1. CaF4V (I41md), substitutional Br on the F site (Br_{F}) (next to 1 Ca and 2 V), 1 in 16: r²SCAN net spin moment of the cell 12 μB, largest spin moment on one atom 2.448 μB
2. cubic antiperovskite HNa3Te, substitutional As on the Te site (As_{Te}), 1 in 8: PBEsol net spin moment of the cell 1 μB, largest spin moment on one atom 0.578 μB